DFT results

r²SCAN predicts that a neutral vacant Mg site (Va_Mg) in monoclinic Ir1 Li2 Mg1 O4 [P2/m, no. 10] (32-atom simulation cell) has a mean outward displacement of first-shell atoms from the defect site of 0.106 Å and a displacement d_max of the most displaced host atom of 0.179 Å.
r²SCAN gives a neutral Al-on-Au antisite in Zr2AuAl3 [R-3m] (48-atom cell) a mean outward displacement of first-shell atoms from the defect site of 0.026 Å and a displacement d_max of the most displaced host atom of 0.033 Å.